At the r²SCAN+rVV10 level, the reaction nPrCOOH → C4H7O2* + H* (by C-H scission; nPrCOOH = butanoic acid) on bare tungsten(110) (1.13 nm² cell) (remark: this method missed its lab check on barriers) shows an apparent activation energy relative to the separated reactants of -1.68 eV.
At the HSE level, substitutional S on the Se site in freestanding GaSe monolayer (remark: the defect holds the carrier little better than the perfect sheet does; such values missed their lab check) shows an ε(+/0) − Ev of -0.27 eV, an Ec − ε(+/0) of 3.12 eV, a vacuum-aligned ε(+1/0) of -6.58 eV, an ε(0/2-) − Ev of 3.41 eV, an Ec − ε(0/2-) of -0.56 eV and a vacuum-aligned ε(0/-2) of -2.90 eV.
According to GGA-PBEsol, the band of the Hf-Cl stretch of Cl bonded to Hf (2 modes per cell) at the reacting site after the step O-H* + HfCl4 → O-HfCl3* + HCl on hydroxylated monoclinic HfO2(001) slab carrying 7.6 bridging OH groups per square nanometer (1.1 nm² cell) (remark: not checked against measurements; the product may have lower forms) has a surface-normal component of the infrared intensity per cell of 29 km/mol.
According to r²SCAN+rVV10, a free-standing (001) film of 10 cation layers cut from rutile (P42/mnm) TiO2 (2×2 cell, with 4 × (O replaced by NH) on each face per 84 Å² cell) (remark: the same calculation in HSE06 missed its lab check; sensitive to the arrangement of H; the k-mesh can miss a band edge) has an ionization energy from the bulk VBM averaged over both surfaces of 5.63 eV.
At the r²SCAN level, a Si-on-Pd antisite (Si_Pd) in Pd2Si (palladium silicide) [No. 189] (site of multiplicity 3 and symmetry m2m, lowest such form found) (remark: the crystal distorts easily, so it may depend on the cell) shows a defect relaxation volume (108-site supercell) of 2.4 Å³ and a Bader charge of the Si antisite atom of 0.48 e.
According to optB88-vdW//rev-vdW-DF2, AlH2(acac) adsorbed on Ru(0001) (acac: acetylacetonate) (remark: the same calculation in rev-vdW-DF2 missed its lab check on binding energies) has a free energy of adsorption with harmonic vibrational contributions at 200 °C and 10 Pa of -1.93 eV, a free energy of adsorption with harmonic vibrational contributions at 300 °C and 10 Pa of -1.65 eV and a free energy of adsorption with harmonic vibrational contributions at 400 °C and 10 Pa of -1.36 eV.
According to ωB97M-V/SMD//B3LYP-D4 with no outer waters, [Co(NH3)(H2O)5]2+ in water (octahedral, quartet) has an orbital energy of the HOMO of -10.351 eV, a lowest virtual orbital energy εL (possibly a diffuse state) of 0.380 eV, a ΔE_solv (continuum model) of -886.7 kJ mol⁻¹ and a μ (center-of-mass origin) of 1.91 D.
At the PBE0-D3(BJ)//ωB97X-D3(BJ) level, the gas-phase dissociative ionization e⁻ + OiPr → Me2CO + H⁺ + 2 e⁻ (parent molecule: isopropoxyl radical) (remark: not checked against measurements) shows a thermodynamic threshold energy at 0 K of 14.17 eV.
At the r²SCAN+rVV10 level, fluorinated monoclinic ZrO2(001), with 7.5 bridging F per nm², after adsorbing 0.9 HF per nm² (1.07 nm² cell) (remark: from a provisional projection) shows a F-Zr ICOHP (avg.), added F attached to 1 Zr of -6.38 eV and an average covalent bond order ICOBI between F and Zr for newly added F bonded to 1 Zr of 0.80.
According to LAK on r²SCAN geometries, an O atom (bonded to 1 In, 1 Ga and 1 Zn; 2.07 Å from the defect) at an O vacancy holding two H (charge +2; as one H on metal and a hydroxyl; the missing O was bonded to 2 Ga and 2 Zn; nearest metals Ga at 1.8 Å, Ga at 1.9 Å, Zn at 2.6 Å, Zn at 3.4 Å and Zn at 3.6 Å) in InGaZnO4 (amorphous, low density, 5.24 g/cm³) (remark: such values missed their lab check; a learned potential made the glass; includes a lasting rearrangement of the glass) has a ¹⁷O quadrupolar coupling constant C_Q of 3.04 MHz.
According to BEEF-vdW on rescaled rev-vdW-DF2 geometries, Br-doped Pd(111) (one substitutional dopant, site 2.3 Å below the surface) (remark: the same calculation in rev-vdW-DF2 missed its lab check on pure metals) has a substitutional formation energy E_f (μ_Br from gaseous HBr minus 1/2 H2, μ_Pd from bulk solid Pd) of 1.46 eV and a solute segregation energy (zero at the corresponding site 4.5 Å deep, negative where this site is more stable) of 0.01 eV.
According to LAK, La3V2N6 [I4/mmm] (r2SCAN structure) has an areal ballistic conductance for transport normal to the (001) plane of 0.0553 ×10¹⁵ S/m², an areal ballistic conductance for transport normal to the (100) plane of 0.278 ×10¹⁵ S/m², an areal ballistic conductance for transport normal to the (110) plane of 0.294 ×10¹⁵ S/m², an areal ballistic conductance for transport normal to the (101) plane of 0.273 ×10¹⁵ S/m² and an areal ballistic conductance for transport normal to the (111) plane of 0.291 ×10¹⁵ S/m².
At the ωB97M-V//ωB97X-D3(BJ) level, the gas-phase dissociative ionization e⁻ + HfCl3(OiPr) → HfCl3⁺ + OiPr + 2 e⁻ (remark: not checked against measurements) shows a thermodynamic threshold energy at 0 K of 13.24 eV.
According to rev-vdW-DF2, Te-for-Se substitution in suspended single-layer penta-PdSe2 (remark: not checked against measurements) has a neutral formation energy referenced to solid Te and solid Se of 0.11 eV.
At the r²SCAN level, In4Rh2Zr5 [No. 55] (r2SCAN structure, axes c < a < b) shows a Fermi velocity averaged over the Fermi surface of 4.69 ×10⁵ m/s.
According to rev-vdW-DF2, the band of the Si-H stretch of SiH bonded to three Si (2 modes per cell) at the reacting site after the step SbH3(g) → SbH2* + H* (at two bonded surface atoms (bare Si and bare Si)) on Si(110) surface with all other sites capped by H (1.3 nm² cell) (remark: the product may have lower forms) has an average length of the stretching bonds of 1.508 angstrom.
According to B2GP-PLYP-D3(BJ)//ωB97X-D3(BJ), the gas-phase dissociative ionization e⁻ + Ta(NtBu)F3 → TaF3⁺ + NtBu + 2 e⁻ (remark: not checked against measurements) has a thermodynamic threshold energy at 0 K of 14.34 eV.
At the CCSD(T)//ωB97X-D3(BJ) level, the gas-phase dissociative electron attachment e⁻ + Ga(O)Me → GaO⁻ + CH3 (remark: not checked against measurements) shows a thermodynamic threshold energy at 0 K of 0.34 eV.
According to HSE, migration of the N interstitial in 4H-silicon carbide [No. 186] (path: the lowest for long-range travel within one plane, charge 0) (remark: not checked against measurements) has a migration energy of 2.55 eV.
At the RPBE ΔSCF on r²SCAN+rVV10 geometries level, an O atom (bonded to C and Ti; one of 4 alike) of gaseous tetraisopropoxotitanium (Ti(OiPr)4) (isolated molecule) shows an O 1s XPS binding energy on the vacuum scale with single-line experimental calibration of 536.18 eV and an oxygen 1s core-electron binding energy shift (ΔCEBE) from O bonded to 2 H in gaseous H2O of -3.72 eV.
At the r²SCAN+rVV10 level, a shorted capacitor of wurtzite Al0.67Sc0.33N (0001) between Al-ended IrAl(001) electrodes (8 cation planes thick, ordered alloy with zigzag chains of the rarer cation, CsCl-type IrAl strained to fit the film, abrupt single-domain model, at the interface that the polarization points away from) (remark: not checked against measurements; the electrode is strained by up to 5.7%) shows a height of the first electrode layer above the film's outermost cations of 2.47 angstrom, a first-layer buckling of the electrode of 0.38 angstrom, an areal Bader charge density of the nearer half of the electrode of 6.87 e/nm², a mean N Bader charge (outermost N sites of the film) of -2.29 e and a height of the film's outermost N atom relative to its last cation plane of 0.66 angstrom.
According to RPBE, Si at the Cu(111)/TaN(0001) coincidence interface with Ta-terminated WC-type TaN (one solute atom per 0.66 nm², matched at 4:3 surface cells, rotated by 30°, TaN strained by -0.6% and -0.6%) (remark: not checked against measurements; an idealized interface, with no sites tried inside the TaN) has a solute binding energy at the most stable site relative to a substitutional site in bulk Cu, negative if bound of -0.54 eV.
At the r²SCAN ΔSCF on r²SCAN+rVV10 geometries level, a C atom (bonded to 2 H and 2 C) of intact adsorbed EtCOOH on bare C54-TiSi2(001) (coverage 0.64 per nm²) (remark: not checked against measurements; the thin slab distorts; the surface is metastable, as it has a lower form; a bond of the surface opens) shows a core-level C 1s binding-energy shift (relative to C bonded to 2 H and 2 C in gaseous EtCOOH, after adding the adsorbate-free surface's work function) of -1.97 eV, an initial-state part of the C 1s shift (relative to C bonded to 2 H and 2 C in gaseous EtCOOH, after adding the adsorbate-free surface's work function) of 0.14 eV and a final-state (screening) part of the C 1s shift (relative to C bonded to 2 H and 2 C in gaseous EtCOOH, after adding the adsorbate-free surface's work function) of -2.11 eV.
According to HSE06 + transition-state theory with a kT/h prefactor, regular homopolar Si-Si bond near the Si4O5N2/Si(001) interface (1.0 Å into the Si from interface 1, total charge 0, reaction: Si-Si + NH3 → Si-NH2 + H-Si) (remark: one path at one site in one model; not checked against measurements) has a log₁₀ of the forward reaction rate (s⁻¹) including zero-point energy at 125 °C of -15.2, a log₁₀ of the forward reaction rate (s⁻¹) including zero-point energy at 400 °C of -3.5, a log10 of the reverse-reaction rate per second with zero-point vibrational energy correction, 125 °C of -7.3 and a log10 of the reverse-reaction rate per second with zero-point vibrational energy correction, 400 °C of 1.2.